Relaxed structures from a DFT study of Ti on Ga's site at the Ga core of the 30° Shockley partial in GaAs (F-43m)

They can include metastable forms and reference structures, such as a clean host or a free molecule. Learned potentials proposed many of the starting structures, and made any amorphous part.

The defect in the dipole's cell (As288Ga287Ti, charge +1), relaxed in r2SCAN:
576
Lattice="21.4436 -19.6645 0.9696 20.3312 19.6645 -0.8532 0 0 16.0337" pbc="T T T"
As 12.494 9.405 -0.362
Ga 28.721 10.223 -0.284
As 17.196 6.132 -0.184
Ga 19.516 6.941 -0.151
Ga 26.455 6.937 -0.2
As 19.488 9.395 -0.166
As 26.425 9.388 -0.207
Ga 14.828 10.211 -0.237
Ga 21.805 10.207 -0.159
As 14.852 12.675 -0.214
Ga 24.115 13.477 -0.152
As 21.914 2.851 -0.069
Ga 17.262 3.681 -0.117
Ga 24.217 3.671 -0.093
As 24.151 6.122 -0.149
As 21.805 12.662 -0.126
Ga 17.182 13.49 -0.143
As 24.137 15.931 -0.078
As 17.244 15.955 -0.06
Ga 22.027 0.399 0.048
Ga 19.578 16.781 -0.03
As 12.97 -0.458 0.142
Ga 15.216 0.413 0.054
Ga 26.86 -2.859 0.24
Ga 12.988 -2.918 0.288
As 29.292 -6.939 0.402
As 31.629 -3.59 0.395
Ga 10.729 -6.306 0.47
Ga 31.62 -6.078 0.495
As 10.758 -3.897 0.476
As 8.392 -7.008 0.597
Ga 6.1 -2.902 0.719
Ga 33.981 -2.827 0.838
As 6.139 -0.428 0.859
Ga 3.902 0.444 0.964
As 41.202 -0.417 1.087
Ga 38.915 0.433 1.161
As 4.222 2.886 1.203
As 34.114 -0.353 1.3
Ga 6.584 3.687 1.267
As 6.638 6.144 1.369
Ga 34.475 3.769 1.534
As 34.527 6.203 1.54
Ga 8.983 6.928 1.557
Ga 11.328 10.249 1.616
As 11.428 2.808 1.683
As 32.189 2.988 1.694
As 13.69 6.129 1.721
Ga 29.906 6.996 1.678
As 29.891 9.434 1.697
As 9.582 -0.623 1.764
Ga 13.744 3.673 1.798
As 27.622 6.134 1.795
Ga 16.018 6.944 1.804
As 16 9.402 1.78
As 22.961 9.389 1.842
Ga 18.325 10.215 1.833
Ga 25.27 10.201 1.806
As 25.262 12.653 1.834
As 18.434 2.856 1.911
As 25.382 2.855 1.915
Ga 20.746 3.671 1.922
Ga 27.676 3.68 1.859
As 20.68 6.123 1.862
Ga 22.992 6.936 1.855
As 18.337 12.675 1.865
Ga 20.658 13.489 1.887
As 30.031 -0.415 1.971
Ga 25.52 0.403 2.015
As 20.706 15.946 1.967
Ga 23.024 16.775 1.953
As 16.279 -0.416 2.114
As 23.221 -0.42 2.051
Ga 11.766 0.395 2.076
Ga 18.578 0.408 2.071
As 18.731 -16.776 2.212
Ga 21.05 -15.949 2.174
As 21.044 -3.684 2.191
Ga 16.41 -2.868 2.217
Ga 23.356 -2.87 2.194
As 21.109 -13.496 2.252
Ga 16.502 -12.66 2.317
Ga 23.432 -12.681 2.261
As 16.503 -10.214 2.336
As 23.451 -10.225 2.29
Ga 18.813 -9.401 2.291
Ga 25.776 -9.414 2.333
As 18.79 -6.95 2.274
As 25.767 -6.958 2.307
Ga 21.102 -6.136 2.258
As 14.117 -3.704 2.307
As 28.049 -3.683 2.288
Ga 30.366 -2.827 2.33
Ga 14.156 -6.157 2.352
Ga 28.091 -6.139 2.38
Ga 9.556 -3.011 2.408
As 30.449 -10.26 2.484
Ga 11.875 -9.44 2.468
As 11.862 -6.999 2.496
As 32.79 -6.936 2.534
Ga 32.126 0.665 2.458
Ga 7.234 -6.202 2.615
Ga 35.129 -6.149 2.744
As 7.251 -3.758 2.669
Ga 7.494 0.414 2.745
As 35.186 -3.681 2.825
Ga 37.542 -2.887 2.927
As 2.824 -0.423 2.968
Ga 0.54 0.426 3.028
As 37.78 -0.432 3.143
Ga 35.516 0.406 3.272
As 7.797 2.827 3.259
As 35.619 2.88 3.475
Ga 10.172 3.585 3.609
As 10.165 6.071 3.594
Ga 33.375 6.996 3.57
As 12.494 9.404 3.647
Ga 31.077 3.85 3.709
As 31.049 6.262 3.687
Ga 12.493 6.928 3.698
Ga 28.736 10.222 3.722
As 14.928 2.853 3.845
As 17.191 6.124 3.824
Ga 26.463 6.948 3.805
As 19.489 9.395 3.839
As 26.432 9.399 3.799
Ga 14.825 10.22 3.769
Ga 21.806 10.21 3.849
As 14.844 12.687 3.794
As 21.918 2.854 3.937
As 28.838 2.861 3.853
Ga 17.255 3.67 3.895
Ga 24.219 3.671 3.914
As 24.159 6.124 3.857
Ga 19.512 6.939 3.857
As 21.815 12.668 3.879
Ga 17.177 13.488 3.873
Ga 24.129 13.487 3.855
As 24.179 15.946 3.925
Ga 22.064 0.403 4.047
Ga 28.904 0.382 3.998
As 17.232 15.946 3.962
Ga 19.562 16.776 3.987
As 19.77 -0.417 4.066
As 26.624 -0.424 4.066
Ga 15.058 0.409 4.088
As 22.184 -16.78 4.172
Ga 24.516 -15.95 4.182
Ga 17.585 -15.946 4.238
As 17.579 -3.689 4.218
As 24.53 -3.692 4.222
Ga 19.88 -2.868 4.186
As 12.733 -0.437 4.198
As 17.643 -13.493 4.302
As 24.586 -13.496 4.268
Ga 19.955 -12.675 4.265
Ga 26.919 -12.685 4.332
As 19.967 -10.221 4.293
Ga 22.285 -9.407 4.29
As 15.328 -6.961 4.341
As 22.266 -6.954 4.272
Ga 17.632 -6.14 4.28
Ga 24.586 -6.145 4.296
Ga 12.941 -2.885 4.3
Ga 26.846 -2.868 4.257
As 13.049 -10.236 4.44
As 26.951 -10.224 4.351
Ga 15.35 -9.408 4.353
As 29.297 -6.936 4.409
As 31.655 -3.586 4.402
Ga 29.285 -9.41 4.46
Ga 10.671 -6.143 4.488
Ga 31.626 -6.072 4.501
As 10.637 -3.663 4.5
As 8.384 -6.994 4.605
Ga 6.168 -2.903 4.72
Ga 34.033 -2.85 4.841
As 6.412 -0.439 4.814
Ga 4.086 0.418 4.933
Ga 32.243 0.658 4.93
As 41.151 -0.423 5.122
Ga 38.87 0.424 5.2
As 4.249 2.874 5.2
As 34.372 -0.432 5.273
Ga 6.598 3.676 5.259
As 6.648 6.137 5.365
Ga 34.507 3.769 5.502
As 34.536 6.204 5.551
Ga 8.988 6.927 5.558
Ga 11.327 10.251 5.624
As 11.386 2.784 5.714
As 32.226 2.988 5.662
As 13.678 6.112 5.733
Ga 29.901 7.005 5.719
As 29.89 9.441 5.718
Ga 13.724 3.648 5.815
Ga 27.667 3.685 5.839
As 27.616 6.139 5.805
Ga 16.009 6.934 5.81
As 15.997 9.394 5.782
As 22.959 9.387 5.849
Ga 18.324 10.206 5.84
Ga 25.268 10.197 5.815
As 25.256 12.647 5.848
As 18.44 2.857 5.917
As 25.375 2.855 5.926
Ga 20.75 3.672 5.929
As 20.682 6.124 5.868
Ga 22.993 6.935 5.86
As 18.342 12.664 5.87
Ga 20.662 13.485 5.891
Ga 23.033 16.78 5.947
As 30.23 -0.356 5.97
Ga 18.596 0.408 6.043
As 20.716 15.943 5.966
As 16.304 -0.421 6.061
As 23.197 -0.422 6.082
Ga 25.486 0.403 6.059
As 18.719 -16.78 6.222
Ga 21.037 -15.948 6.186
As 21.04 -3.686 6.206
Ga 16.412 -2.872 6.21
Ga 23.351 -2.872 6.207
As 21.105 -13.495 6.261
Ga 16.506 -12.657 6.322
Ga 23.425 -12.673 6.271
As 16.505 -10.211 6.35
As 23.452 -10.219 6.298
Ga 18.814 -9.399 6.303
Ga 25.779 -9.407 6.343
As 18.789 -6.949 6.289
As 25.775 -6.948 6.315
Ga 14.161 -6.16 6.347
Ga 21.1 -6.137 6.27
As 14.12 -3.709 6.285
As 28.073 -3.662 6.291
Ga 30.397 -2.791 6.323
Ga 11.626 0.383 6.271
Ga 11.875 -9.442 6.445
As 11.865 -7.002 6.438
Ga 28.103 -6.124 6.385
As 30.451 -10.261 6.49
As 32.788 -6.936 6.544
Ga 7.227 -6.215 6.634
Ga 9.523 -3.01 6.625
As 7.224 -3.775 6.714
Ga 35.128 -6.153 6.767
As 35.176 -3.691 6.86
Ga 37.527 -2.879 6.946
As 2.871 -0.417 6.91
Ga 7.349 0.433 6.945
Ga 0.585 0.425 6.984
As 37.712 -0.418 7.196
As 9.515 -0.616 7.254
Ga 35.427 0.455 7.321
As 7.758 2.852 7.287
As 35.607 2.908 7.485
Ga 10.149 3.602 7.631
As 10.155 6.08 7.605
Ga 33.369 7.002 7.574
Ga 31.079 3.735 7.697
As 31.07 6.184 7.689
Ga 12.489 6.929 7.707
As 12.494 9.403 7.654
Ga 28.722 10.223 7.734
As 17.196 6.133 7.831
Ga 26.456 6.937 7.817
As 19.488 9.396 7.85
As 26.425 9.388 7.81
Ga 14.83 10.207 7.776
As 14.857 12.668 7.797
Ga 29.003 0.445 7.939
As 14.949 2.851 7.852
As 21.914 2.852 7.948
As 28.812 2.887 7.853
Ga 17.262 3.681 7.899
Ga 24.218 3.671 7.925
As 24.151 6.123 7.868
Ga 19.516 6.942 7.865
Ga 21.804 10.207 7.858
As 21.804 12.662 7.89
Ga 17.188 13.483 7.876
Ga 24.114 13.477 7.865
As 24.136 15.931 7.938
As 26.706 -0.41 8.047
As 17.254 15.94 7.956
Ga 19.585 16.777 7.989
As 19.726 -0.415 8.084
Ga 15.215 0.413 8.07
Ga 22.028 0.4 8.067
As 22.195 -16.781 8.169
Ga 24.525 -15.953 8.18
Ga 17.585 -15.949 8.247
As 17.562 -3.684 8.229
As 24.541 -3.684 8.228
Ga 19.867 -2.866 8.196
As 12.969 -0.457 8.159
As 17.642 -13.494 8.311
As 24.59 -13.498 8.267
Ga 19.954 -12.675 8.275
Ga 26.925 -12.695 8.333
As 19.971 -10.221 8.301
Ga 22.288 -9.406 8.3
As 22.273 -6.952 8.28
Ga 17.62 -6.136 8.291
Ga 24.593 -6.139 8.303
Ga 12.987 -2.918 8.305
Ga 26.859 -2.859 8.256
As 26.952 -10.231 8.357
Ga 15.338 -9.406 8.362
As 15.313 -6.956 8.353
As 29.293 -6.94 8.418
As 31.64 -3.591 8.411
As 13.029 -10.216 8.45
Ga 29.284 -9.415 8.467
Ga 10.729 -6.306 8.488
Ga 31.62 -6.076 8.51
As 10.757 -3.897 8.493
As 8.392 -7.008 8.614
Ga 6.1 -2.902 8.736
Ga 33.997 -2.823 8.856
As 6.139 -0.428 8.875
Ga 3.903 0.444 8.98
As 41.232 -0.424 9.108
Ga 38.95 0.418 9.163
As 4.221 2.885 9.219
As 34.166 -0.374 9.272
Ga 6.583 3.686 9.283
As 6.637 6.143 9.385
Ga 34.491 3.757 9.522
As 34.53 6.195 9.555
Ga 8.983 6.926 9.573
Ga 11.327 10.244 9.632
As 11.428 2.808 9.699
As 32.196 2.997 9.712
As 13.69 6.128 9.737
Ga 29.907 6.997 9.699
As 29.892 9.435 9.717
As 9.582 -0.623 9.78
Ga 13.744 3.672 9.814
As 27.622 6.136 9.814
Ga 16.018 6.943 9.82
As 16.001 9.399 9.796
Ga 25.269 10.202 9.822
As 18.433 2.857 9.928
As 25.383 2.856 9.935
Ga 20.745 3.671 9.939
Ga 27.677 3.682 9.878
As 20.679 6.124 9.879
Ga 22.991 6.937 9.872
As 22.96 9.389 9.859
Ga 18.325 10.212 9.852
As 18.338 12.67 9.885
As 25.262 12.653 9.851
Ga 20.659 13.486 9.906
As 30.06 -0.405 10.001
Ga 25.523 0.404 10.037
As 20.709 15.943 9.987
Ga 23.026 16.774 9.972
As 16.279 -0.415 10.131
As 23.223 -0.419 10.071
Ga 11.766 0.394 10.092
Ga 18.576 0.409 10.088
As 18.737 -16.785 10.222
Ga 21.049 -15.951 10.189
As 21.044 -3.684 10.208
Ga 16.41 -2.867 10.234
Ga 23.356 -2.87 10.211
As 21.11 -13.498 10.266
Ga 16.502 -12.662 10.328
Ga 23.431 -12.681 10.277
As 23.451 -10.226 10.306
Ga 18.813 -9.401 10.307
Ga 25.776 -9.414 10.349
As 18.791 -6.95 10.291
As 25.767 -6.957 10.324
Ga 21.103 -6.136 10.275
As 14.117 -3.704 10.324
As 28.05 -3.68 10.302
Ga 30.368 -2.826 10.334
As 16.504 -10.215 10.352
Ga 14.156 -6.156 10.37
Ga 28.092 -6.138 10.394
Ga 9.556 -3.011 10.424
Ga 32.198 0.652 10.386
As 30.448 -10.263 10.5
Ga 11.876 -9.44 10.488
As 11.862 -6.998 10.514
As 32.791 -6.943 10.548
Ga 7.233 -6.202 10.632
As 7.25 -3.758 10.686
Ga 35.135 -6.173 10.758
As 35.198 -3.714 10.826
Ga 7.493 0.414 10.762
Ga 37.55 -2.899 10.938
As 2.834 -0.425 10.99
Ga 0.554 0.425 11.045
As 37.806 -0.445 11.148
Ga 35.539 0.381 11.197
As 7.797 2.826 11.276
As 35.625 2.858 11.471
Ga 10.171 3.584 11.626
As 10.164 6.069 11.611
Ga 33.38 6.989 11.58
Ga 31.084 3.845 11.725
As 31.053 6.259 11.706
Ga 12.493 6.926 11.715
As 12.494 9.401 11.664
Ga 28.735 10.224 11.74
As 17.19 6.125 11.842
Ga 26.462 6.949 11.822
As 26.431 9.4 11.817
Ga 14.826 10.213 11.788
As 14.845 12.677 11.813
As 14.928 2.853 11.862
As 28.843 2.864 11.871
Ga 17.254 3.671 11.912
Ga 24.218 3.672 11.931
As 24.158 6.125 11.874
Ga 19.511 6.938 11.875
As 19.489 9.394 11.859
Ga 21.807 10.209 11.867
As 21.816 12.667 11.898
Ga 17.176 13.483 11.893
Ga 24.13 13.486 11.873
As 24.18 15.946 11.944
Ga 28.922 0.387 12.02
As 21.918 2.854 11.954
As 17.233 15.946 11.979
Ga 19.564 16.773 12.005
As 19.768 -0.417 12.082
As 26.638 -0.421 12.085
Ga 15.057 0.409 12.104
Ga 22.062 0.404 12.063
As 22.187 -16.781 12.187
Ga 17.588 -15.956 12.243
Ga 24.517 -15.951 12.2
As 17.578 -3.689 12.235
As 24.532 -3.691 12.239
Ga 19.88 -2.868 12.203
As 12.733 -0.436 12.215
As 17.645 -13.5 12.313
As 24.586 -13.497 12.285
Ga 19.956 -12.678 12.278
Ga 26.918 -12.687 12.349
As 19.968 -10.223 12.308
Ga 22.285 -9.408 12.306
As 22.267 -6.954 12.288
Ga 17.632 -6.14 12.296
Ga 24.588 -6.144 12.312
Ga 12.94 -2.885 12.317
Ga 26.849 -2.866 12.272
As 26.949 -10.226 12.368
Ga 15.35 -9.408 12.368
As 15.328 -6.962 12.358
As 29.292 -6.942 12.425
As 31.635 -3.604 12.412
As 13.051 -10.241 12.459
Ga 29.283 -9.415 12.476
Ga 10.67 -6.142 12.505
Ga 31.622 -6.09 12.515
As 10.637 -3.662 12.517
As 8.383 -6.993 12.622
Ga 6.17 -2.903 12.738
Ga 34.011 -2.918 12.816
As 6.414 -0.439 12.834
Ga 32.275 0.646 12.903
Ga 4.089 0.417 12.954
As 41.16 -0.425 13.141
As 34.436 -0.508 13.23
Ga 38.882 0.424 13.194
As 4.25 2.873 13.218
Ga 6.599 3.676 13.277
As 6.647 6.137 13.382
Ga 34.517 3.755 13.495
As 34.545 6.195 13.565
Ga 8.988 6.926 13.575
Ga 11.326 10.246 13.641
As 11.386 2.784 13.731
As 32.24 2.971 13.676
Ga 29.901 7.005 13.734
As 29.89 9.441 13.735
Ga 13.724 3.648 13.832
As 13.677 6.112 13.751
As 27.616 6.14 13.821
Ga 16.009 6.933 13.83
As 15.997 9.393 13.804
Ga 25.268 10.197 13.832
As 18.439 2.857 13.934
As 25.375 2.855 13.942
Ga 20.749 3.671 13.946
Ga 27.667 3.687 13.854
As 20.681 6.123 13.886
Ga 22.993 6.935 13.877
As 22.959 9.387 13.867
Ga 18.324 10.206 13.859
As 25.256 12.646 13.866
As 18.341 12.665 13.89
Ga 20.663 13.485 13.91
As 30.26 -0.355 13.986
As 20.716 15.943 13.986
Ga 23.034 16.78 13.965
As 16.303 -0.421 14.078
As 23.195 -0.423 14.096
Ga 18.595 0.408 14.059
Ga 25.484 0.403 14.071
As 18.721 -16.781 14.236
Ga 21.043 -15.949 14.203
As 21.041 -3.686 14.223
Ga 16.411 -2.873 14.227
Ga 23.352 -2.872 14.223
As 21.105 -13.495 14.276
Ga 16.511 -12.656 14.33
Ga 23.427 -12.673 14.287
As 23.452 -10.219 14.314
Ga 18.815 -9.4 14.318
As 18.789 -6.95 14.305
As 25.776 -6.948 14.332
Ga 21.101 -6.137 14.286
As 14.119 -3.709 14.302
As 28.073 -3.662 14.308
Ga 30.395 -2.79 14.339
Ga 11.627 0.383 14.289
As 16.506 -10.211 14.364
Ga 25.779 -9.407 14.36
Ga 14.161 -6.161 14.363
Ga 28.104 -6.125 14.402
As 30.449 -10.263 14.507
Ga 11.875 -9.443 14.46
As 11.865 -7.003 14.454
As 32.784 -6.942 14.562
Ga 9.523 -3.009 14.642
Ga 7.227 -6.214 14.651
As 7.225 -3.774 14.732
Ga 35.124 -6.164 14.783
As 35.16 -3.7 14.868
As 2.868 -0.417 14.93
Ga 37.511 -2.889 14.956
Ga 0.581 0.427 15.006
Ga 7.351 0.434 14.964
As 37.662 -0.395 15.19
As 9.516 -0.616 15.272
Ti 35.311 0.431 15.329
As 7.759 2.853 15.305
As 35.62 2.898 15.519
Ga 10.15 3.602 15.648
As 10.155 6.081 15.622
Ga 33.37 6.996 15.585
Ga 31.081 3.728 15.712
As 31.071 6.178 15.701
Ga 12.489 6.93 15.725
Ga 29 0.443 15.944
As 14.949 2.851 15.869
As 28.812 2.884 15.865
As 19.725 -0.416 16.1
As 26.703 -0.411 16.056
As 22.196 -16.78 16.188
Ga 24.527 -15.952 16.198
As 17.562 -3.685 16.245
As 24.541 -3.684 16.245
Ga 19.866 -2.866 16.212
Ga 17.61 -15.927 16.263
As 17.644 -13.48 16.326
As 24.59 -13.498 16.285
Ga 19.962 -12.672 16.291
As 19.972 -10.219 16.318
Ga 22.289 -9.405 16.317
As 22.273 -6.951 16.296
Ga 17.62 -6.138 16.307
Ga 24.593 -6.139 16.32
Ga 26.925 -12.695 16.35
As 26.952 -10.231 16.375
Ga 15.338 -9.408 16.378
As 15.313 -6.958 16.369
As 13.029 -10.22 16.464
Ga 29.284 -9.414 16.484
